Simulation summary

| formula | symmetry | functional | remark | energy of mixing ΔE_mix (reference states: SrTiO₃ and BaTiO₃, both in space group Pm3̄m) [meV/atom] |
|---|---|---|---|---|
| barium strontium titanium oxide (BaSrTi₂O₆) | Fm3̄m | HSE03 | doubtful: it includes the strain energy of another functional's geometry | 6.276 |